First-principles data

Formula; Space group; Case; Method; Remark; Result
bare GeO₂(110) in the rutile structure; -; ordered monolayer of the carboxylic acid C5H10O2 (R-COOH → RCOO* + H*, R = butyl, H* on a surface anion), 3.74 molecules per nm², 2 per cell; r2SCAN+rVV10 on rev-vdW-DF2 geometries; "not checked against measurements; sensitive to the slab's thickness"; reaction energy per molecule (from the uncoated surface and the gas, negative if favourable) -2.48 eV
wurtzite AlN; P63mc; Li on Al's site next to S on N's site, charge +1, spin 1, about Cs symmetry, nucleus: Al with 4 N at 1.88 to 1.90 Å, 4.62 Å from the atom with the most spin, mean of 2 alike; hybrid DFT (HSE06); the isotropic part lacks core polarization; "principal ²⁷Al hyperfine value (smallest in size) 0.90 MHz; principal ²⁷Al hyperfine value (middle in size) 0.95 MHz; principal ²⁷Al hyperfine value (largest in size) 2.36 MHz"
M-phase (P21/c) Hf₀.₅Zr₀.₅O₂ (-111) film with 6 layers of metal ions and vacuum on both sides; -; Hf and Zr in alternate planes, bare, doped with 1 Ca for Hf and 1 O vacancy per 44 Å² cell, dopants in the second cation layer; one-shot HSE06 on r2SCAN+rVV10 orbitals and geometries; "the same calculation in r2SCAN+rVV10 missed its lab check; includes a move of the O vacancy to the surface"; segregation energy from the film's middle (negative if favorable) -0.897 eV per Ca
bixbyite In2O3; Ia-3; Ga on In's site next to Ga on In's site, charge +1, spin 1/2, on the In site with 6 O at a mean 2.18 Å and the In site with 6 O at a mean 2.19 Å, about C1 symmetry, nucleus: Ga with 6 O at 1.97 to 2.09 Å, part of the defect, 2.08 Å from the atom with the most spin; PBEsol on HSE06 geometries; the isotropic part lacks core polarization; "isotropic ⁶⁹Ga hyperfine coupling a -52.1 MHz; axial ⁶⁹Ga hyperfine coupling b (A∥ = a + 2b) 0.38 MHz"
layered hexagonal (held flat) ZnO with Se on 4.17% of the anion sites; -; stress-free, Zn48O46Se2 cell; DFT-PBEsol; not checked against measurements; energy relative to the wurtzite phase 153.0 meV per formula unit
clean IrO₂(110) slab; -; "etch step *OH + *OH → *O + H2O(g) (H2O forming from OH and a neighbouring OH; once the site has reacted with 2 HCl), 1.20 nm² cell"; RPBE//r2SCAN+rVV10; "not checked against measurements; the initial surface may have a lower form"; activation barrier 2.34 eV
ZrSi₂ (zirconium silicide); Cmcm, no. 63; vacancy-N pair (v_Si–Nᵢ), vacancy on the 4c Si site whose nearest neighbor is Si at 2.39 Å, in a hole beside the vacant site; DFT (r2SCAN); -; "relaxation volume (216-site supercell) 4.3 Å³; distance from the defect atom to the nearest Si atom 1.76 Å; distance from the N defect atom to the center of the vacant site 2.01 Å; Bader charge of the N defect atom -1.95 e"
a single P adatom on monolayer 1T-HfS2; -; -; rev-vdW-DF2; the same calculation in r2SCAN+rVV10 missed its lab check on barriers; hopping diffusion barrier in the easiest direction 0.297 eV
clean GaP(110) slab; -; "etch step (*P)2(*PH)GaF → the surface without it + GaF(g) (GaF leaving; once the site has reacted with 1 HF), 1.25 nm² cell"; HSE06-D3(BJ)//r2SCAN+rVV10; "not checked against measurements; a spin crossing wasn't calculated; a structure isn't fully relaxed; it's only for a move to another site; its electronic state is in doubt; the saddle may be that of another motion"; "activation barrier 3.39 eV; reverse barrier (from the adsorbed products) 1.35 eV"
Ti₅Si₃ (titanium silicide); P6₃/mcm, no. 193; F at an interstitial site, under 1 bar of F2, if no compound forms; PBEsol on rescaled r2SCAN geometries; "not checked against measurements; beyond the dilute limit, so only a formal value"; "log10 of the solubility in F atoms per host atom (100 °C) 48.1; log10 of the solubility in F atoms per host atom (400 °C) 24.5; log10 of the solubility in F atoms per host atom (800 °C) 13.7"
rearranged form of amorphous Si3N4 with F and NH; -; one impact of a neutral 5 eV H atom, incident along the normal, aimed at a point 0.1 Å from the highest Si atom, on a line that passes 0.69 Å from F 0.6 Å above the top and 0.10 Å from Si 0.8 Å below the top, slab at 0 K; r2SCAN molecular dynamics; "not checked against measurements; one trajectory, not a mean; a learned potential made the glass"; number of the slab's bonds left broken 0.00
interstitial Ag in amorphous SiOCN containing 11% H; -; charge -1, mean over cells' lowest sites; DFT (r2SCAN); the glass is a bond-switching model; "Bader charge of Ag 0.13 e; net spin moment 0.0 μB"
wurtzite ZnO; P63mc; interstitial N, charge +1, 2 unpaired electrons, no free-carrier scattering, 1e20 defects/cm³; r2SCAN + T-matrix and Boltzmann transport; "this method missed its lab check on dopants that give free carriers; the defect's scattering is probably a little low; leaves out scattering by the defect's spin or reorientation; rough, as an atom is too loosely held to be harmonic"; "mean phonon-defect scattering rate from the force-constant change alone (1.5 THz) 1.6 ns⁻¹; mean phonon-defect scattering rate from the force-constant change alone (2 THz) 8.6 ns⁻¹; mean phonon-defect scattering rate from the force-constant change alone (3 THz) 53 ns⁻¹; mean phonon-defect scattering rate from the force-constant change alone (4 THz) 51 ns⁻¹"
Si(CH₃)₂* dissociating to SiCH₃* + CH₃* on Al/Cu-terminated η2 CuAl(001) in the b < c < a axis convention; -; -; harmonic transition-state theory on optB88-vdW//rev-vdW-DF2; the same calculation in rev-vdW-DF2 missed its lab check on barriers; "log10 of the forward rate constant in s⁻¹ (200 °C) 3.4; log10 of the forward rate constant in s⁻¹ (300 °C) 5.0; log10 of the forward rate constant in s⁻¹ (400 °C) 6.1; log10 of the backward rate constant in s⁻¹ (300 °C, per site at unit coverages) 1.2"
the gas-phase dissociation Nb(CF3)Cl4 → Nb(CF3)Cl3 + Cl; -; -; PBE0-D3(BJ)//ωB97X-D3(BJ); not checked against measurements; bond dissociation energy at 0 K 3.09 eV
MgZnO₂ (Pmc2₁) with 6.25% Ga substitution for Mg (1.3×10²¹ cm⁻³); -; ordered alloy, periodic array of neutral dopants, at the undoped r2SCAN lattice, no spin-orbit coupling; TASK on r2SCAN geometries; the same calculation in HSE06 missed its lab check; "theoretical change in the band gap (undoped host with as many electrons in jellium) -0.095 eV; rise of the absorption edge (undoped host with as many electrons in jellium) 0.948 eV; optical effective mass (undoped host with as many electrons in jellium) 0.512 m_e; unscreened plasma energy (undoped host with as many electrons in jellium) 1.89 eV"
the reaction TiI4(g) + 10 SiH2I2(g) → TiSi2(s) + 8 SiHI3(g) + 6 H2(g); -; -; optB88-vdW//rev-vdW-DF2; this method missed its lab check, putting depositions too far uphill; "electronic reaction energy 0.19 eV; reaction free energy with each gas at 1 bar (200 °C) -0.99 eV; reaction free energy with each gas at 1 bar (300 °C) -1.20 eV; reaction free energy with each gas at 1 bar (400 °C) -1.43 eV"
vapor-phase conversion of MoOF₄ and TiCl₄ into MoOClF₃ and TiCl₃F by exchange of ligands; -; -; ωB97X-D3(BJ); -; "Mo-F distance (reacting bond in the first reactant) 1.84 Å; Mo-F Mayer bond order (reacting bond in the first reactant) 0.90; Hirshfeld charge on the Mo in the first reactant 1.13 e; Ti-Cl distance (reacting bond in the second reactant) 2.16 Å; Ti-Cl Mayer bond order (reacting bond in the second reactant) 1.20; Hirshfeld charge on the Ti in the second reactant 0.42 e"
short-circuited Ru(0001)/Hf₀.₅Zr₀.₅O₂(111)/Ru(0001) capacitor with a polar Pca2_1 film; -; 6 cation planes thick, ordered alloy, hcp Ru strained to fit the film, abrupt single-domain model, polarization counted from cubic fluorite, with Mg in place of all the outermost cations and 1 O removed for each outermost cation at its top interface, polarized toward the top interface, at the interface that the polarization points toward; r2SCAN+rVV10; "not checked against measurements; the film reconstructed here"; "areal density of contacts from the film's O to the electrode's Ru 2.2 per nm²; shortest length of contacts from the film's O to the electrode's Ru 2.11 Å; mean length of contacts from the film's O to the electrode's Ru 2.11 Å; areal density of contacts from the film's Mg to the electrode's Ru 24.3 per nm²; shortest length of contacts from the film's Mg to the electrode's Ru 2.70 Å; mean length of contacts from the film's Mg to the electrode's Ru 3.10 Å"
ZB GaAs; -; Rh substituting for Ga, net spin 2 μB at charge 0 and 3 μB at charge -1; HISS; "the spin is unsure; the carrier changes its orbital on the way; from an extrapolated curve; such barriers missed their lab check, and real ones can be far lower"; classical capture barrier from the configuration-coordinate curves (hole capture at charge -1) 0.33 eV
bare Au(111); -; ordered monolayer of the phosphonic acid C10H6F17O3P (R-PO(OH)2 → RPO3* + H2, R = 1H,1H,2H,2H-perfluorodecyl), 2.29 molecules per nm², 1 per cell; rev-vdW-DF2; "this kind of calculation missed its lab check; such tilts were far too large; without the herringbone reconstruction"; tilt of the tails from the surface normal 55 degrees
gaseous CHClBr2; -; name: dibromochloromethane; binary-encounter-Bethe (BEB) theory on G0W0 levels//ωB97X-D3(BJ); not checked against measurements; "total electron-impact ionization cross section at 12 eV 0.491 Å²; total electron-impact ionization cross section at 15 eV 2.57 Å²; total electron-impact ionization cross section at 20 eV 6.01 Å²; total electron-impact ionization cross section at 30 eV 10.4 Å²; total electron-impact ionization cross section at 50 eV 13.6 Å²; total electron-impact ionization cross section at 70 eV 14.0 Å²"
the aqueous equilibrium [Ru(C2H4NO2)(H2O)4]⁺ + C2H4NO2⁻ ⇌ [Ru(C2H4NO2)2(H2O)2] + 2 H2O; -; ligand, in any protonation state: glycinate; PBE0-D3(BJ)/SMD//B3LYP-D4 with no outer waters; "the same calculation in ωB97M-V/SMD missed its lab check; the method's mean absolute error on like measurements is 10.0 log units"; log10 of the binding constant at 25 °C 16.6
intermediate of the gas-phase silylation Pt(acac)2 + SiHCl3 → Pt(SiCl3)(acac) + Hacac; -; "singlet, whose only reacting bonds are the old Pt-O and the new Pt-Si; Hacac: acetylacetone (enol), acac: acetylacetonate"; PW6B95-D3(BJ)//ωB97X-D3(BJ); not checked against measurements; enthalpy at 298 K relative to the separated reactants -48.1 kJ/mol